First-principles data

Formula & Case & Functional & Remark & Dissociation energy at 0 K [eV] \\
\hline
the gas-phase dissociation Ni(dmamp)2⁻ → Ni(dmamp) + dmamp⁻ & dmamp: 1-dimethylamino-2-methyl-2-propoxo & ωB97M-V//ωB97X-D3(BJ) & not checked against measurements & 2.81 \\
gas-phase dissociation SiEtCl⁺ → SiEt⁺ + Cl & - & ωB97M-V//ωB97X-D3(BJ) & not checked against measurements & 2.84 \\
gas-phase fragmentation of InCl(OH$_{2}$)⁺ to Cl⁺ and neutral In(OH$_{2}$) & - & ωB97M-V//ωB97X-D3(BJ) & not checked against measurements & 9.06 \\
the gas-phase dissociation GeH2(NCMe)⁻ (in loosely held pieces) → GeH(NCMe) + H⁻ & NCMe: acetonitrile & ωB97M-V//ωB97X-D3(BJ) & not checked against measurements & 3.03 \\
the gas-phase dissociation HNEt2⁺ → NEt2⁺ (rearranged) + H & parent molecule: diethylamine & ωB97M-V//ωB97X-D3(BJ) & not checked against measurements & 1.07 \\
fragmentation of gaseous ZnBrI⁺ to ZnBr⁺ and a neutral I atom & - & ωB97M-V//ωB97X-D3(BJ) & not checked against measurements & 1.99 \\
gas-phase fragmentation of WF$_{2}$(OH)⁺ to F⁺ and neutral WF(OH) & - & ωB97M-V//ωB97X-D3(BJ) & not checked against measurements; a ground state's spin is unsure; spin-contaminated & 15.04 \\
the gas-phase dissociation TiEtCl⁺ → TiEt + Cl⁺ & - & ωB97M-V//ωB97X-D3(BJ) & not checked against measurements & 11.24 \\
the gas-phase dissociation WOS2⁻ → WOS + S⁻ & - & ωB97M-V//ωB97X-D3(BJ) & not checked against measurements; a ground state's spin is unsure; spin-contaminated & 6.21 \\
the gas-phase dissociation ZrCl3(NSi2H6)⁻ → ZrCl2(NSi2H6) + Cl⁻ & - & ωB97M-V//ωB97X-D3(BJ) & not checked against measurements & 2.84 \\
the gas-phase dissociation Ir(MeCp)(C2H4)⁺ → Ir(MeCp) + C2H4⁺ & - & ωB97M-V//ωB97X-D3(BJ) & not checked against measurements & 6.52 \\
gas-phase dissociation SiHMeCl⁺ → SiHMe + Cl⁺ & - & ωB97M-V//ωB97X-D3(BJ) & not checked against measurements & 9.55 \\
gas-phase dissociation Ru(MeCp)2⁺ → Ru(MeCp) + MeCp⁺ & - & ωB97M-V//ωB97X-D3(BJ) & not checked against measurements; a ground state's spin is unsure & 6.94 \\
gas-phase bond cleavage in SiF$_{3}$(O$_{2}$CH)⁻ yielding SiF$_{2}$(O$_{2}$CH) + F⁻ & - & ωB97M-V//ωB97X-D3(BJ) & not checked against measurements & 3.91 \\
gas-phase dissociation SiF2(OiPr)⁻ → SiF(OiPr)⁻ + F & - & ωB97M-V//ωB97X-D3(BJ) & not checked against measurements & 6.59 \\
gas-phase dissociation AlCl(OtBu)⁻ → Al(OtBu) + Cl⁻ & - & ωB97M-V//ωB97X-D3(BJ) & not checked against measurements & 1.30 \\